[hybrid DFT (HSE06)] Ag1 O2 Y1 (P6_3/mmc): theoretical electronic band gap = 3.9 eV
[hybrid DFT (HSE06)] Au1 Ga1 V1 (P-62m), at the lattice parameters of VIrGa: DOS within ~0.2 eV of EF = 0.275 states/eV per atom, spin polarisation in the vicinity of the Fermi level = 55.85 %, maximum atom-resolved spin moment = 2.349 Bohr magnetons
[r2SCAN+D3(BJ)-ATM] Ca1 O1 S3 Y2 (Cm) (remark: doubtful: it includes the strain energy of another functional's geometry): E_form = -2.8 eV atom⁻¹
[rVV10] Pb1 Se1 Sn1 Te1 (Pmn2_1): atomic volume = 33 Å³/atom
[SCAN] Hf1 Mg2 Pt4 Zr1 (P4/mmm) (remark: doubtful: it includes the strain energy of another functional's geometry): E_form = -1.2 eV atom⁻¹
[DFT (r2SCAN)] Fe2 Ge1 Mn4 Si5 (Imm2): atomic volume = 14 Å³/atom
[DFT (r2SCAN)] Ca1 Ga1 Mg1 Zn2 (I-4m2): density = 4.349 g cm⁻³, ⟨dNN⟩ = 2.685 Å, a-axis lattice constant = 4.236 Å, c-axis length = 11.27 Å, mean bond length between the Ga site and its 4 nearest neighbours = 2.652 Å
[DFT-PBEsol] Cd2 Hg1 S4 Zn1 (Cm): polycrystalline transverse sound velocity = 1.905 km s⁻¹, Debye characteristic temperature from elastic data = 223.4 K
[DFT (r2SCAN)] Cr1 Ir3 (Pm-3m): magnetic moment = 0.3 μB per atom
[DFT-PBEsol] Si2 Zr1 (P6_222): basal-plane ρe-ph at 300 K = 23.64 μΩ-cm, phonon-limited resistivity along the c axis at 300 K = 33.39 μΩ-cm, electron-phonon mass enhancement parameter λ = 0.534, mean free path le of conduction electrons at 300 K = 5.510 nm [expt.: Si2 Zr1 (Cmcm): resistivity 35 μΩ cm; Si2 Zr1 (phase not stated): resistivity 35 μΩ cm (single crystal, high-purity bulk)]
[DFT (r2SCAN)] Ba2SrCl6 (P-62m), +1.5% shear strain between [1-100] and [0001]: ⟨dNN⟩ = 3.104 Å, shortest Sr nearest-neighbour distance = 2.988 Å, distance from Sr to its farthest first-shell neighbor = 3.269 Å
[DFT-PBEsol] Al2 C1 O1 (I-42d): conduction-band effective mass = 0.37 m_e
[BLYP] As1 Lu1 O6 Sr2 (Fm-3m): incompressibility = 136 GPa
[DFT-PBEsol] Al1 In3 P3 Sb1 (Pm): atomic volume = 26 Å³/atom
[WC] Al1 Ga3 In2 P6 (P-4m2), at the lattice parameters of In2Ga3AlAs6: theoretical electronic band gap = 0.5 eV
[DFT-PBEsol] MgAg6Al (P4/mmm) (remark: without LO-TO splitting): highest phonon wavenumber at q = 0 (without LO–TO splitting) = 234 cm^-1
[DFT (r2SCAN)] Cu3 Si2 (C2/m): isotropic aggregate VP = 5.528 km s⁻¹, polycrystalline transverse sound velocity = 2.760 km s⁻¹, Debye characteristic temperature from elastic data = 398.5 K
[r2SCAN+D3(BJ)-ATM+SOC] As2 Ga3 In2 P3 (R3m): E_form = -0.4 eV atom⁻¹
[DFT-PBEsol] NaTlCu2Te2 (P-3m1) (remark: doubtful): ε(0) = 20
[RS-DDH] Mg1 Se2 Zn1 (P-4m2), 3:3 superlattice: theoretical electronic band gap = 3.0 eV
[DFT (r2SCAN)] Ac1 Rb1 Te2 (P6_3/mmc) (remark: without LO-TO splitting): highest phonon wavenumber at q = 0 (without LO–TO splitting) = 136 cm^-1
[hybrid DFT (HSE06)] C1 Co2 Ru1 Sc1 (P4/mmm) (remark: doubtful; without LO-TO splitting): highest phonon wavenumber at q = 0 (without LO–TO splitting) = 603 cm^-1
[WC] Al4 In1 P5 (R3m), +1% (0001) biaxial strain, out-of-plane dimension fixed: theoretical minimum direct band gap = 1.867 eV
[hybrid DFT (HSE06)] W2NbMo5 (C2/m): incompressibility = 286 GPa